Simulation summary

1. VIn₄ (space group Im3̄m, No. 229): BEEF-vdW magnetic moment per atom 0.19 μB/atom
2. Rb₂VF₂Br₄ (space group I4/mmm, No. 139), (101)-oriented surface, 11.6 Å film: DFT-HSE06 magnetic moment per atom 0.11 μB/atom
3. Ce₂In (space group P6₃/mmc, No. 194), (112̄0)-oriented surface, 5.4 Å film: DFT-r2SCAN (remark: doubtful) magnetic moment per atom 0.59 μB/atom
4. RuIr2Co2 (space group P-3m1), (10-10) surface, 9.2 Å film: DFT (LDA) magnetic moment per atom 0.65 μB/atom
5. CrNiP (space group Pnma), (010) surface, 3.5 Å film: DFT-PBEsol (remark: not the ground state) magnetic moment per atom 1.00 μB/atom
6. IrNiO₄, (001) thin film, about 10 Å thick (on the ordered crystal's own axes): DFT-PBEsol magnetic moment per atom 0.04 μB/atom
7. TmHg (space group Pm3̄m, No. 221): DFT-r2SCAN magnetic moment per atom 0.75 μB/atom
8. Hf2Se, (0001) film, about 12 Å thick, with Ti for the outermost Hf: DFT-HSE06 magnetic moment per atom 0.94 μB/atom
9. LaYCu₄O₈ (space group I4̄, No. 82): DFT-r2SCAN magnetic moment per atom 0.14 μB/atom
10. Fe₄Al₃ (space group I4/mmm, No. 139): rev-vdW-DF2 magnetic moment per atom 1.17 μB/atom
11. TiCoNiCu (space group P4mm, No. 99): OFR2 magnetic moment per atom 0.10 μB/atom
12. rock-salt chromium(III) nitride, (001)-oriented surface, 6.1 Å film: PBEsol+SOC (remark: not the ground state) magnetic moment per atom 0.90 μB/atom
13. Ir3Co (space group I4/mmm), (100) surface, 3.7 Å film: DFT-PBEsol magnetic moment per atom 0.55 μB/atom
14. Mg2MnCoNi4N2 (space group I4/mmm): DFT-r2SCAN (remark: not the ground state) magnetic moment per atom 0.54 μB/atom
15. Fe₄Co₃ (space group I4/mmm, No. 139): DFT-PBEsol magnetic moment per atom 2.25 μB/atom
16. Co5NiGa6 (space group Cmmm): DFT-r2SCAN magnetic moment per atom 0.26 μB/atom
17. Mo₄ReS₉Te (space group Cm, No. 8): mBEEF magnetic moment per atom 0.03 μB/atom
18. BaFe₂Si₂ (space group I4/mmm, No. 139), (101)-oriented surface, 11.4 Å film: DFT-PBEsol magnetic moment per atom 0.32 μB/atom
19. TiGa3O6 (space group R3): DFT-r2SCAN magnetic moment per atom 0.10 μB/atom
20. GdOs₂Si₂ (space group I4/mmm, No. 139): PBEsol+SOC magnetic moment per atom 1.40 μB/atom
21. Pb₂RuBiO₆ (space group P2₁/c, No. 14), (001)-oriented surface, 4.2 Å film: DFT (LDA) (remark: not the ground state) magnetic moment per atom 0.00 μB/atom
22. MnNi₃Te₄ (space group P4̄3m, No. 215): MS1 (remark: not the ground state) magnetic moment per atom 0.38 μB/atom
23. TiW₂Mn (space group F4̄3m, No. 216), (110)-oriented surface, 10.8 Å film: BLYP magnetic moment per atom 0.18 μB/atom
24. dicobalt germanide (space group Pnma, No. 62), (100)-oriented surface, 7.4 Å film: DFT-HSE06 magnetic moment per atom 1.01 μB/atom
25. MnZnGa₄O₈ (space group F4̄3m, No. 216): rSCAN magnetic moment per atom 0.36 μB/atom
26. Fe₂PtNi₄ (space group Cm, No. 8), (010)-oriented surface, 5.1 Å film: r2SCAN+rVV10 magnetic moment per atom 1.43 μB/atom
27. Cs₂KCrBr₆ (space group Fm3̄m, No. 225): DFT-PBEsol magnetic moment per atom 0.30 μB/atom
28. FeNi₂Pt₄ (space group Immm, No. 71): DFT-r2SCAN magnetic moment per atom 0.90 μB/atom
29. KSmF₄ (space group Pnma, No. 62): DFT-r2SCAN magnetic moment per atom 0.83 μB/atom
30. Co₄FePtNi₁₂ (space group P1̄, No. 2): DFT-r2SCAN magnetic moment per atom 1.08 μB/atom
31. Co₂Pt (space group I4/mmm, No. 139), (110)-oriented surface, 3.7 Å film: DFT-HSE06 magnetic moment per atom 1.59 μB/atom
32. rock-salt neptunium mononitride, (001)-oriented surface, 4.8 Å film: HISS (remark: doubtful: the cells may be in different spin or electronic states, so their differences needn't come from the stated change) magnetic moment per atom 1.98 μB/atom